First-principles data

wurtzite-derived zinc silicon nitride (temperature: 300, grain: 20, mass of: Zn, mass: 12.0) was studied in Boltzmann equation in r2SCAN+rVV10, with Zn's mass set to 12, where its κl,avg (T = 300 K, grain size 20 nm, BTE/r2SCAN, mass of one species altered) equals 17.11 W m⁻¹ K⁻¹.
AlHg2AgTe4 (space group I-42m, No. 121) (temperature: 300, grain: 20, mass of: Hg, mass: 88.8) was studied in Boltzmann equation in r2SCAN, with Hg's mass set to 88.8, where its κl,avg (T = 300 K, grain size 20 nm, BTE/r2SCAN, mass of one species altered) equals 0.45 W m⁻¹ K⁻¹.